Simulation summary

With r²SCAN, we obtain for the (010) surface of clinoenstatite (MgSiO3) [P21/c] (ending in half a plane of O over MgO, from the bulk band edges) an electron affinity of 2.03 eV. With HSE, we obtain for the (001) Mg₄VN₄ surface [No. 2] (terminated by a half-occupied layer of Mg over N, from the bulk band edges) an electron affinity of 3.68 eV. With r²SCAN, we obtain for the (112) surface of Mg5SeS4 [I4/mmm] (ending in half a plane of MgSe over MgS, from the bulk band edges) an electron affinity of 2.34 eV. With HSE, we obtain for the (311̄) BaSrCa₂Te₄ surface [No. 10] (terminated by BaCaTe₂ (out of BaSrCa₂Te₄) over BaSrCa₂Te₄, from the bulk band edges) an electron affinity of 2.47 eV. Calculations on the (001) MnCrF₄ surface [No. 14] (terminated by F over F and MnCr, from the bulk band edges) with HSE yield an electron affinity of 2.22 eV. With r²SCAN+U, we obtain for the (131) LiLa₄NiO₈ surface [No. 65] (terminated by a half-occupied layer of O over 2 La, from the bulk band edges) an electron affinity of 3.57 eV. With HSE, we obtain for the (101) surface of AuPS4 [P-1] (ending in S over 2 S, from the bulk band edges) an electron affinity of 4.57 eV. With HSE, we obtain for the (100) surface of In2AlSb3 [I-4m2] (ending in In2AlSb3 over In2AlSb3, from the bulk band edges) an electron affinity of 3.98 eV. Calculations on the (001) anti-Ruddlesden–Popper Ca₄Bi₂O surface (terminated by Ca over Bi, from the bulk band edges) with r²SCAN+rVV10 yield an electron affinity of 2.77 eV. Calculations on the (001) surface of Ag2Ga2Te3Se [C2] (ending in Ag over Te, from the bulk band edges) with HSE yield an electron affinity of 4.08 eV. Calculations on the (100) surface of GeVO4 [Cmmm] (ending in O over GeVO2, from the bulk band edges) with HSE yield an electron affinity of 5.08 eV. Calculations on the (110) half-Heusler YPdBi surface [No. 216] (terminated by YPdBi over YPdBi, from the bulk band edges) with r²SCAN yield an electron affinity of 3.37 eV. Calculations on the (001) CO₂ surface [No. 136] (terminated by a half-occupied layer of CO₂ over CO₂, from the bulk band edges) with r²SCAN+rVV10 yield an electron affinity of 1.44 eV. Calculations on the (111) CrN surface [No. 63] (terminated by a half-occupied layer of Cr over N, from the bulk band edges) with HSE yield an electron affinity of 2.47 eV. With r²SCAN+rVV10, we obtain for the (001) AgCd₂GaTe₄ surface [No. 121] (terminated by a half-occupied layer of Cd over 2 Te, from the bulk band edges) an electron affinity of 4.14 eV. Calculations on the (100) OsSbS surface [No. 14] (terminated by Sb over Os, from the bulk band edges) with r²SCAN yield an electron affinity of 3.56 eV. With r²SCAN+rVV10, we obtain for the (110) vacancy-ordered double perovskite Rb₂PdBr₆ surface (terminated by 2 Br over Rb₂PdBr₂, from the bulk band edges) an electron affinity of 6.21 eV. Calculations on the (101) melilite-type Ba₂FeGe₂O₇ surface (terminated by O over Ba, 2 O, Ge and FeO, from the bulk band edges) with HSE yield an electron affinity of 1.49 eV. Calculations on the (101̄0) LiClO₄·3H₂O surface [No. 186] (terminated by a half-occupied layer of Li over 2 H, from the bulk band edges) with r²SCAN+rVV10 yield an electron affinity of 1.53 eV. With r²SCAN, we obtain for the (100) LuBiO₃ surface [No. 62] (terminated by 2 O over BiO, 2 Lu, BiO, 2 O, 2 O and BiO, from the bulk band edges) an electron affinity of 2.67 eV. With r²SCAN, we obtain for the (001) Ba₄SrSn₅O₁₅ surface [No. 123] (terminated by SnO₂ over BaO, SnO₂, BaO, SnO₂ and SrO, from the bulk band edges) an electron affinity of 4.27 eV. Calculations on the (310) surface of Bi2W2O9 [Pbcn] (ending in O (out of 3 O) over O, W, Bi, O, 2 O, 2 O (out of 3 O) and O, from the bulk band edges) with r²SCAN yield an electron affinity of 4.85 eV. With r²SCAN+U, we obtain for the (0001) surface of Ba3MnSn2O9 [P-3m1] (ending in half a plane of Mn over BaO3, from the bulk band edges) an electron affinity of 3.45 eV. Calculations on the (100) KTi₂H₂F₁₁ surface [No. 2] (terminated by 2 F over F, from the bulk band edges) with HSE yield an electron affinity of 4.67 eV.